Calculated properties

compound	space group	system	method	result
Ba2Pt5Au5	Pmmm	-	DFT (r2SCAN)	real part of the dielectric function at 633 nm -1.3; imaginary relative permittivity (2nk) at 633 nm 22
Ag3OsBr2Cl6	C2/m	-	r2SCAN+rVV10	Cl 3p PDOS per atom integrated over occupied states 5.3; Cl 3p-band center vs. VBM (occupied states) -3.67 eV
Ni4GeSb	Cmcm	-	DFT (r2SCAN)	width of the hyperbolic region 0.00 eV; mean imaginary part of the interband dielectric function from 800 to 2500 nm 48
Co4BP3	Pm	-	DFT (r2SCAN)	imaginary part of the interband dielectric function at 0.5 eV 3.5; imaginary part of the interband dielectric function at 0.75 eV 5.4; imaginary part of the interband dielectric function at 1 eV 8.5; imaginary part of the interband dielectric function at 1.25 eV 13; imaginary part of the interband dielectric function at 1.5 eV 16; imaginary part of the interband dielectric function at 2 eV 21
Ga2SbP	I-42d	121Sb Mössbauer spectrum	DFT (r2SCAN)	Sb Mössbauer shift δ (w.r.t. InSb) 0.87 mm/s; quadrupole coupling eQV_zz at the Sb site 0.55 mm/s; Vzz at the Sb nucleus -1.25 ×10²¹ V/m²; EFG asymmetry parameter η at the Sb site 0.00
ordered Ba0.25Sr0.25Ca0.5Te	P2/m	-	hybrid DFT (HSE06)	computed min. direct gap 2.24 eV; computed band gap with SOC 1.94 eV; computed Eg^dir (with SOC) 1.96 eV
Sr2Zn4InSi3	P-4m2	-	DFT (r2SCAN)	bulk elastic modulus 66 GPa
Mg4AuGa	R-3m	-	DFT (r2SCAN)	N(EF) 0.36 per eV per atom